First-principles data

B3LYP-D4/C-PCM with no outer waters predicts that aqueous [GaBr2(H2O)4]⁺ (octahedral, singlet) has a Ga–Br bond length of 2.430 Å, a shortest bond distance between gallium and an aqua ligand of 2.075 Å and a longest Ga–OH2 bond length of 2.098 Å.